First-principles data

Task: estimate the PBEsol result for LuAg2GaS4 (I-4).
Answer: elastic Debye temperature 182.2 K

Q: What does MACE-MPA-0+D3(BJ) (machine-learned potential) give for orthorhombic InGa3AsBi3 (Amm2)?
A: The lowest optical phonon at the zone centre (negative if imaginary) is 32.45 cm⁻¹.

Task: estimate the HISS result for Ta2Cu (P21/m) (remark: without LO-TO splitting).
Answer: highest zone-center phonon frequency 214 cm-1

Q: What does HSE06+D3(BJ) give for HfVSe2Te2 (P2/m)?
A: The density of states within about 0.2 eV of the Fermi level is 0.202 states/eV per atom, the spin polarisation near the Fermi level is 24.44 % and the largest spin moment on one atom is 1.922 μB.

Task: estimate the HSE06 result for monoclinic Pt2P3N (P21) (-3% uniaxial strain along [010]).
Answer: computed smallest direct gap 1.330 eV

Q: What does optB88-vdW give for rhombohedral Pb2CdSnS4 (R3m) (on the lattice of Pb2CdSnSe4) (remark: doubtful: a control may not isolate what it is meant to, or may not be quite as described)?
A: The computed band gap is 1.05 eV.

Q: What does PET-OMAD-S (machine-learned potential) give for monoclinic InAlS2 (C2/m)?
A: The formation energy is -0.79 eV/atom.

Q: What does MACE-MPA-0 (machine-learned potential) give for tetragonal Ru3RhSn8 (P422) (+1% biaxial strain in the (100) plane)?
A: The energy relative to the unstrained cell is 2.621 meV/atom and the mean in-plane stress, positive in tension is 2.078 GPa.